Simulation summary

HgGa2Se2S2 in P-4m2, tetragonal by r²SCAN+rVV10 => theoretical energy band gap 0.58 eV
ZnAu2O4 in I4_1/amd, tetragonal by HSE06+D3 => formation energy from the elements -0.31 eV/atom
Sc2SbS in Pnma, orthorhombic by DFT (r2SCAN) => total magnetic moment per atom 0.00 μ_B/atom
Ir6BeGa4Al in P21, (001) surface by DFT (r2SCAN) => surface energy γ 1.95 J m⁻²
Ni7Si in P4/mmm, tetragonal by DFT (r2SCAN) (remark: the magnetic order is undecided) => largest atom-resolved magnetic moment 0.85 μ_B, magnetisation μ0M 0.48 T, magnitude of the spin polarisation P at the Fermi energy 64 %, energy by which FM order is favored over the best competing order 3 meV per magnetic atom
Th2Ru2In in P4/mbm, tetragonal by DFT (PBEsol) => ρ 11.95 g/cm³, formation energy ΔEcp relative to the most competing phases 53 meV atom⁻¹, DOS at the Fermi level 0.88 per eV per atom
PbTiO4 in P2/c, monoclinic by r²SCAN+rVV10 => compression modulus 178 GPa
ordered Hg0.3125Cd0.6875P2 in P1, triclinic by r²SCAN+rVV10 => total magnetic moment per atom 0.00 μ_B/atom
CsIn4As3Se2 in P-4m2, tetragonal by DD-r²SCANH with spin-orbit coupling => excess of the smallest direct bandgap over the fundamental bandgap at the DD-r2SCANH level 0.00 eV
argutite (germanium dioxide) by the study of doping limits (r²SCAN, against HSE06's band edges) => p-type dopability limit above the valence band edge 0.51 eV
Li2Cr2O7 (lithium dichromate) in C2/m, monoclinic by r²SCAN+rVV10 => ρ 2.49 g/cm³, formation energy ΔEcp relative to the most competing phases 60 meV atom⁻¹, atomization energy per atom 4.73 eV/atom
Ni8Pt in I4/mmm, tetragonal by DFT (r2SCAN) => ρ 11.02 g/cm³, formation energy ΔEcp relative to the most competing phases 8 meV atom⁻¹, atomization energy per atom 4.78 eV/atom, DOS at the Fermi level 1.18 per eV per atom
BaSe2 (barium diselenide) in P6_3/mmc, hexagonal by HSE06+D3 => total magnetic moment per atom 0.00 μ_B/atom
MgBeSe2 in Pna21 by DFT (r2SCAN) => mean atomic volume 21.4 A^3/atom
La2AlRuO6 in P2_1/c, monoclinic by DFT (r2SCAN) => elastic shear modulus 78 GPa, E 205 GPa
BaSrCrTaO6 in F-43m, cubic by r²SCAN+rVV10 => magnetisation μ0M 0.00 T